Calculations on L12 Pt₃Sn (#221) (under biaxial strain of -0.5% in the (111) plane) with rMS-RPBEl yield a D(E) averaged from about 0.2 eV below to about 0.2 eV above EF of 0.309 states/eV per atom, an average Fermi velocity of 3.231 10⁵ m/s, a strain energy Es of 0.949 meV/atom and an avg. in-plane stress (+ = tension) of -1.773 GPa. With vdW-DF-cx, we obtain for intermetallic Pt₅In (#189) (under biaxial strain of -0.8% in the (0001) plane) a D(E) averaged from about 0.2 eV below to about 0.2 eV above EF of 1.094 states/eV per atom, a strain energy Es of 2.006 meV/atom and an avg. in-plane stress (+ = tension) of -2.535 GPa.